Calculated properties

PBE0@PBE predicts that NaLiS2 (P6_3/mmc, hexagonal) (uniaxial strain ∥ [1-100]: -0.8%) has a calculated E_gap of 2.67 eV.

PBEsol gives HgZn3S4 (Pm, monoclinic) (at p = 3 GPa) a calculated E_gap of 1.19 eV.